First-principles data

Q: What does LDA give for a thin (010)-oriented layer of calcium diantimonide (thickness ≈ 9 Å)?
A: The work function is 3.99 eV.

Q: What does optB88-vdW give for a thin (001)-oriented layer of tantalum carbide (thickness ≈ 11 Å)?
A: The work function is 3.89 eV.